We ran PET-OMat-S (machine-learned potential) on InAl4P5 [R3m, rhombohedral] (+1% [0001] uniaxial strain) and found that its volume is 22 Å³/atom.